{"compound": "CaMnRuSi2", "space_group": "No. 119", "system": "substitutional Ge impurity at the Si site (GeSi), sublattice concentration 1/10", "method": "r²SCAN+rVV10", "mean density of states in a window of roughly ±0.4 eV centred on EF [states/eV per atom]": 0.450, "spin polarization P close to the Fermi level [%]": -13.56, "net spin magnetization integrated over the cell [Bohr magnetons]": 13.91, "highest spin moment of any atom [Bohr magnetons]": 3.226}
{"compound": "Ta3Ru4Al", "space_group": "No. 123", "system": "substitutional Ge impurity at the Al site (GeAl), sublattice concentration 1/4", "method": "r2SCAN", "mean density of states in a window of roughly ±0.4 eV centred on EF [states/eV per atom]": 0.514}
{"compound": "HfSnS2Te2", "space_group": "No. 164", "system": "neutral Sn on the Hf site (SnHf), supercell of 24 atoms", "method": "optB88-vdW", "mean density of states in a window of roughly ±0.4 eV centred on EF [states/eV per atom]": 0.299}
{"compound": "TiCo2Al5", "space_group": "No. 139", "system": "neutral Al vacancy (VAl) (13-fold site), supercell of 32 atoms", "method": "PBEsol", "mean density of states in a window of roughly ±0.4 eV centred on EF [states/eV per atom]": 0.609}
{"compound": "LiWF6", "space_group": "No. 225", "method": "r2SCAN", "mean density of states in a window of roughly ±0.4 eV centred on EF [states/eV per atom]": 0.986}
{"compound": "α-Pt2Si", "method": "MN12-SX", "mean density of states in a window of roughly ±0.4 eV centred on EF [states/eV per atom]": 0.209}
{"compound": "HfPdCu", "space_group": "No. 123", "method": "HSE06", "mean density of states in a window of roughly ±0.4 eV centred on EF [states/eV per atom]": 0.347}
{"compound": "LaPt4Ni", "space_group": "No. 162", "method": "vdW-DF-cx", "mean density of states in a window of roughly ±0.4 eV centred on EF [states/eV per atom]": 0.786}